Simulation summary

Crystal  Symmetry  Theory  Result
Fe$_{2}$SrSe$_{4}$  No. 97  r²SCAN+rVV10  largest atomic moment 3.35 μB; magnetisation 0.00 T; lead of parallel spins over the best other order -512.8 meV per magnetic atom
Zn2CoSe3·8H2O  P21  r²SCAN+rVV10  volume 11.8 Å³ per atom
cadmium zirconate  No. 62  HSE06  theoretical least direct gap 4.15 eV
Li2NiTiO4  I-4m2  r2SCAN  theoretical least direct gap 1.10 eV